First-principles data

The defect pair of manganese and off-center fluorine, each replacing one aluminum atom, in cubic aluminum [Fm3̄m] (periodic simulation cell of 108 sites) was studied in r2SCAN meta-GGA, where its Mn–F distance in the lowest-energy configuration found equals 3.41 angstrom.
Within ωB97X-D3(BJ), gaseous MnF2 (name: manganese difluoride) is found to have a Mn–F interatomic distance (central atom to ligand) of 1.802 angstrom and a F–Mn–F interatomic angle of 180 degrees.